{"compound": "Fr2GdF6", "space_group": "P-62m", "method": "DFT-r2SCAN", "unscreened plasma energy of free electrons [eV]": 0.63, "least unscreened plasma energy over polarisations [eV]": 0.29, "lowest plasmon [eV]": 0.91, "width of clear window above plasmon [eV]": 0.12, "sunlight absorbed by an opaque piece [%]": 91, "daylight through a 10 nm film [%]": 99}
{"compound": "SrGdCuTeSe2", "space_group": "Cmcm", "method": "r2SCAN+rVV10", "sizes of spin moments (with spin-orbit coupling, Gd) [μB]": 6.96}
{"compound": "LaMg2Pd intermetallic", "space_group": "Cmcm", "method": "DFT-r2SCAN", "formation energy [eV/atom]": -0.5}
{"compound": "Y3Co6Ga2", "space_group": "Im-3m", "method": "DFT-r2SCAN", "net magnetic moment [μB/atom]": 0.7}
{"compound": "MgGa6Al2 intermetallic", "space_group": "C2/c", "method": "DFT-r2SCAN", "volume [Å³/atom]": 18}
{"compound": "hafnium titanium tin carbide HfTi2SnC", "space_group": "P4/mmm", "method": "DFT-r2SCAN", "remark": "metallic, and in good metals electrons carry most of the heat", "bulk over shear modulus": 2.11, "longitudinal sound speed [km/s]": 5.45, "transverse sound speed [km/s]": 2.94, "mean sound speed [km/s]": 3.28, "Debye temperature [K]": 385, "minimum lattice thermal conductivity [W/(m K)]": 0.98}
{"compound": "LaPd2Sn2", "space_group": "I4/mmm", "method": "DFT-r2SCAN", "mean Bader charge (La) [e]": 1.61, "mean Bader charge (Pd) [e]": -0.79, "mean Bader charge (Sn) [e]": -0.02}
{"compound": "Sr5Ca3Mn4Fe4O24", "space_group": "Cm", "method": "r2SCAN+U", "states at the Fermi level [per eV per atom]": 0.11}